compound & space group & system & functional & remark & result \\
\hline
TaSi$_2$C$_3$ & Cm & neutral $\mathrm{Si_{i}}$, 36-atom cell, from the pure elements & OFR2 & doubtful: it includes the strain energy of another functional's geometry & formation energy 2.7 eV \\
Y2CuAl3 & P63/mmc & - & PBEsol & - & lowest optical phonon at the zone centre (negative if imaginary) 103.6 cm⁻¹ \\